Computed values

## hydroxylated α-phase Al$_2$O$_3$(0001) at 15.3 bridging OH per nm², reaction O-H* + Cu(hfac)(vtms) → O-Cu(vtms)* + Hhfac (first ligand exchange; vtms = vinyltrimethylsilane), 1.37 nm² cell
r2SCAN+rVV10 results
ZPE correction to the pre-reaction adsorption energy: 0.00 eV
zero-point vibrational energy (ZPVE) correction to the energy of reaction, from separated reactants to separated products: 0.00 eV

## clean Ge(001)-(2×1) surface, reaction SiH2Br2(g) → SiH2Br* + Br* (dissociative adsorption; the two halves go to facing atoms of two dimer rows) at whichever two nearby dimer atoms give the lowest path (bare Ge and bare Ge), 2.56 nm² cell
r2SCAN+rVV10 results
ZPE correction to the adsorption energy of the unreacted adsorbed state: 0.01 eV
change in zero-point energy from the separated reactants to the product: 0.01 eV

## α-cristobalite SiO$_2$(101) surface with 4.9 single silanol groups/nm², reaction Mg-O-H* + ZnEt2 → Mg-O-ZnEt* + C2H6 (next cycle's ligand exchange; following O-H* + MgCp2 → O-Mg(C5H5)* + CpH and then O-Mg(C5H5)* + H2O → O-Mg(OH)* + CpH; the grafted Mg is bonded to two O and one OH of the surface), 1.63 nm² cell
r2SCAN+rVV10 results
remark: includes a rearrangement of the surface; other bonds change too; the starting surface has a lower form
ZPE correction to the pre-reaction adsorption energy: 0.10 eV

## (2×1) Si$_{0.5}$Ge$_{0.5}$(100) with one hydrogen atom chemisorbed on each atom of the surface dimers, etch step (*GeH)(*Si)2SiH + Cl2(g) → (*GeH)(*Si)SiHCl + *SiCl (Cl2 breaking the Si-Si back bond), at the Si that starts bonded to H at 1.49, Si at 2.35, Si at 2.36 and Ge at 2.46 Å, whose 2.36 Å bond breaks, 1.22 nm² cell
r2SCAN+rVV10 results
remark: one random arrangement of the alloy
zero-point energy correction to the adsorption energy prior to reaction: 0.02 eV
ΔZPE_rxn (separated reactants → product): 0.04 eV